Calculations on a Si dangling bond back-bonded to three N atoms near the interface of Si₃N₄ on the polar faces of GaN (1.0 Å into the amorphous Si3N4 from interface 2, the N face, (000-1), of GaN against Si3N4, total charge 0, reaction: Si• + HF → Si-F + H) with LC-ωPBE (remark: one path at one site in one model; the released atom ends up bonded, not free; the top is that of the reactants' approach, before the bond breaks; not checked against measurements) yield a transition-state energy relative to the isolated neutral dangling bond and gas-phase HF of 0.11 eV.